DFT results

When Ag(i) in rutile O2Ti (#136) is calculated with HSE06 (remark: the guest may have taken a host atom's site), the distance from the Ag atom to its nearest neighbour, O (charge +2) is 1.98 Å.
When Ag(i) in polar orthorhombic HfO2 (#29) is calculated with r2SCAN (remark: this charge state isn't settled), the distance from the Ag atom to its nearest neighbour, O (charge -3) is 2.34 Å.